B11 AuTi by PBEsol -> transverse acoustic velocity v<sub>T</sub> in polycrystalline form 2.377 km/s, Debye temperature (elastic) 311.6 K
TaCa<sub>2</sub>RbO<sub>5</sub> (space group Immm) by r2SCAN -> effective mass of electrons 1.08 m_e
GaB2N2P (space group I-4m2) by vdW-DF2 -> bulk modulus B 179 GPa
hcp Cd, -1.5% strain applied along the [11-20] axis by LDA (remark: without LO-TO splitting) -> maximum zone-center phonon frequency (no LO-TO splitting) 117 cm^-1
LiLaPtSn (space group F-43m) by PET-OMAD-S (machine-learned potential) -> volume 20.5 Å^3/atom
SnMnAg<sub>2</sub>S<sub>4</sub> (space group I-42m) by r2SCAN+rVV10 -> enthalpy of formation -0.43 eV atom⁻¹
Zn<sub>2</sub>PdTa (space group P4/mmm) by r2SCAN -> enthalpy of formation -0.26 eV atom⁻¹
LiCa2NS (space group P4/mmm) by PBEsol (remark: doubtful) -> static k value 26.8